First-principles data

According to r2SCAN, a neutral Sn-on-Co antisite in Fe₂CoSn (F4̄3m) (32-atom supercell, referenced to the pure elements) has a formation energy of 2.31 eV.
According to PBEsol, a neutral interstitial O atom in nickel monoaluminide (NiAl) (P3̄m1) (54-atom supercell, Al-rich conditions) has a formation energy of -3.17 eV.
At the r2SCAN level, a neutral interstitial B atom in SrZn₂In (R3m) (32-atom supercell, referenced to the pure elements) shows a formation energy of 1.80 eV.
At the PET-OMat-S (machine-learned potential) level, a neutral Ar interstitial in RbMgBiCl6 (P312) (27-atom cell, from the pure elements) shows a formation energy of 0.73 eV.
At the LAK level, a neutral vacancy on the Ni sublattice (next to 8 Al and 6 Ni) in Ni₃CuAl₂ (P4/mmm) (24-atom supercell, referenced to the pure elements) (remark: doubtful: it includes the strain energy of another functional's geometry) shows a formation energy of 1.21 eV.
At the OFR2 level, a neutral W-on-V antisite in V2WB6 (P6/mmm) (27-atom cell, from the pure elements) (remark: doubtful: it includes the strain energy of another functional's geometry) shows a formation energy of 2.13 eV.
According to r2SCAN, a neutral La vacancy (site 1 of 2) in La8Sn5Te (I-4) (28-atom cell, from the pure elements) has a formation energy of 2.13 eV.
According to r²SCAN+rVV10, a neutral Ni-on-Cu antisite (site 2 of 3) in Ni₄Cu₃Al (Pmm2) (32-atom supercell, referenced to the pure elements) has a formation energy of -0.24 eV.
At the MS0 level, a neutral interstitial H atom in K₃BiAs₆Se₁₂ (P3̄) (44-atom supercell, referenced to the pure elements) (remark: doubtful: it includes the strain energy of another functional's geometry) shows a formation energy of 1.54 eV.
According to r2SCAN, a neutral Fe-on-Nb antisite (12-fold site) in Nb₅Fe₄Si₄ (I4/m) (26-atom supercell, referenced to the pure elements) (remark: doubtful: the cells may be in different spin or electronic states, so their differences needn't come from the stated change) has a formation energy of -0.72 eV.
At the PET-OMat-S (machine-learned potential) level, a neutral Bi vacancy (site 1 of 2) in Ni3Bi2Se2 (C2/m) (28-atom cell, from the pure elements) shows a formation energy of 0.55 eV.
At the r2SCAN level, a neutral Au vacancy in SrAuSi (P3m1) (54-atom cell, from the pure elements) shows a formation energy of 2.39 eV.